r2SCAN run on (1 1 1)-oriented beta-MgPd₃ surface, MgPd₃ termination above MgPd₃ finished: WF = 4.60 eV
r2SCAN run on (101̄0)-oriented ZrPtGa surface (P6̄2c, no. 190), half a plane of Ga termination above Zr finished: WF = 4.23 eV
r2SCAN run on CaIr2P2 (P3221), (10-10) surface, ending in P over Ir finished: WF = 4.73 eV
r2SCAN run on (101̄1)-oriented YScMg₂Ag₄ surface (R3̄m, no. 166), Ag termination above Mg finished: WF = 3.86 eV
r2SCAN run on (0 0 1)-oriented SrSi₆ surface (Cmcm, no. 63), half a plane of Sr termination above Si finished: WF = 2.88 eV
r2SCAN run on (101̄0)-oriented Y₃AgAu₂In₃ surface (P6̄2m, no. 189), half a plane of YAgIn termination above In finished: WF = 3.93 eV
r2SCAN run on (1 1 0)-oriented Y₂Ir₂O₇ surface (Fd3̄m, no. 227), YIrO₃ termination above 2 O finished: WF = 4.22 eV
r2SCAN run on V6O13 (Fmmm), (115) surface, ending in O (out of 5 O) over 4 O (out of 5 O) and V finished: WF = 5.74 eV
r2SCAN run on (0 0 1)-oriented YMnRuGe₂ surface (I4̄m2, no. 119), half a plane of Y termination above Ge finished: WF = 2.93 eV
r2SCAN run on (1 0 0)-oriented Heusler Ni₂NbGa surface, NbGa termination above 2 Ni finished: WF = 4.02 eV
r2SCAN run on (1 1 0)-oriented TaFeRu₂ surface (Fm3̄m, no. 225), TaFeRu₂ termination above TaFeRu₂ finished: WF = 4.70 eV
r2SCAN run on (112̄0)-oriented Y₃Rh₂AgIn₃ surface (P6̄2m, no. 189), 2 Y termination above In finished: WF = 3.31 eV
r2SCAN run on (101̄0)-oriented HfZrN surface (P3m1, no. 156), Zr termination above N finished: WF = 3.67 eV
r2SCAN run on (101̄0)-oriented CoSn-type RhPb surface, Pb termination above 2 Rh finished: WF = 4.02 eV
r2SCAN run on LaMg2Ni (Cmcm), (010) surface, ending in La over 2 Mg finished: WF = 2.65 eV
r2SCAN run on (1 0 0)-oriented Ru₂TiGe surface (Fm3̄m, no. 225), half a plane of Ru termination above TiGe finished: WF = 3.49 eV
r2SCAN run on (0 0 1)-oriented Y₅S₇ surface (C2/m, no. 12), S termination above Y finished: WF = 3.52 eV
r2SCAN run on 3C-SiC (F-43m), (100) surface, ending in Si over C finished: WF = 5.57 eV [observed: SiC (3C, F-43m): work function = 5.2 eV (300 K)]
r2SCAN run on (1 1 1)-oriented Fe₃Pt surface (Fm3̄m, no. 225), half a plane of Fe termination above Fe and Pt finished: WF = 3.96 eV
r2SCAN run on Ti6Pt7Al16 (Fm-3m), (110) surface, ending in Ti2Pt3Al8 over Ti2Al2 finished: WF = 4.54 eV
r2SCAN run on (1 1 0)-oriented Sr₂PtIrO₆ surface (C2/m, no. 12), Pt termination above O finished: WF = 4.69 eV
r2SCAN run on (0001)-oriented hexagonal ReB₂ surface, B termination above B finished: WF = 4.89 eV
r2SCAN run on (1 1 0)-oriented A15 Nb₃Sn surface (Pm3̄n, no. 223), half a plane of Sn termination above Nb finished: WF = 4.44 eV
r2SCAN run on (011̄2)-oriented ZnMn₄O₈ surface (R3̄m, no. 166), 2 O termination above ZnMn₂ finished: WF = 4.60 eV
r2SCAN run on (2 2 1)-oriented TiNb₃N₄ surface (Pm3̄m, no. 221), Nb₂N₂ termination above TiNbN₂ finished: WF = 4.43 eV
r2SCAN run on YZn12 (I4/mmm), (100) surface, ending in Zn over Zn and 4 Zn finished: WF = 4.25 eV
r2SCAN run on (1 1 0)-oriented ErZn₁₂ surface (I4/mmm, no. 139), 2 Zn termination above 2 Zn and ErZn₂ finished: WF = 4.36 eV
r2SCAN run on (1 0 0)-oriented Th₃Si₂ surface (P4/mbm, no. 127), Th termination above Si finished: WF = 2.92 eV
r2SCAN run on (1 1 1)-oriented SnGe₇ surface (P4̄3m, no. 215), 3 Ge termination above Ge finished: WF = 4.98 eV
r2SCAN run on Sc3ZrN4 (Cmmm), (010) surface, ending in ScZrN2 over Sc2N2 finished: WF = 2.06 eV
r2SCAN run on NiAsSe (P213), (110) surface, ending in Ni2AsSe over 2 As finished: WF = 4.84 eV
r2SCAN run on (101̄2)-oriented ErCuGe surface (P6₃mc, no. 186), Ge termination above Cu and 2 Er finished: WF = 4.14 eV